DFT results

LAK on r2SCAN geometries gives a Zn atom (bonded to 4 O at 1.95 to 2.07 Å) in amorphous InGaZnO4 quenched at 3 K/ps (defect-free, quenched sample 2) (remark: such values missed their lab check; a learned potential made the glass) a quadrupole coupling C_Q of ⁶⁷Zn of -20.0 MHz.